Calculated properties

| Compound | Symmetry | System | Functional | Remark | Result |
|---|---|---|---|---|---|
| Co₃NiSiGe | Pmn2₁ | - | PBEsol | - | magnetization M 0.26 μB/atom |
| HfIrGe | P6₃mc | neutral Hf_Ge, 36-atom cell, μ_i = μ_i(pure element) | r2SCAN | - | formation energy 0.79 eV |
| Sc₂InSe | P6₃/mmc | - | HSEsol | - | near-Fermi-level density of states (DOS, window half-width ≈ 0.4 eV) 0.449 states/eV per atom |
| MgAs2O6 | P-31m | neutral As interstitial, 27-atom cell, from the pure elements | WC | doubtful: it includes the strain energy of another functional's geometry | formation energy 5.73 eV |
| LiSrZnF₆ | P312 | (11-20) face, film thickness 10.3 Å | r2SCAN | - | WF 8.88 eV |
| MgZnPbMnO₆ | R3 | - | PBEsol | - | elastic modulus C44 69.95 GPa; maximum phonon frequency at Γ (simulation cell) 613.9 1/cm; largest local magnetic moment (spin contribution) 2.671 μB; MAE per atom (> 0 for easy axis) 0.001 meV per atom; E_MCA/V (easy axis positive) 0.015 MJ/m³; orbital moment m_orb of the most strongly magnetic element -0.027 μB |
| Rb₂MgCdF₆ | Fm-3m | (110) face, film thickness 11.9 Å | HSE12s | - | E_vac − E_CBM 3.37 eV |
| PdSe₂ | Pbca | Ag_Pd, 1 out of 8 | PBEsol | - | a-axis length 6.183 Å; lattice parameter b 6.185 Å; c lattice constant 6.184 Å; average nearest-neighbor distance at the 6-coordinate dopant site 2.702 Å; change in average atomic volume 2.180 % |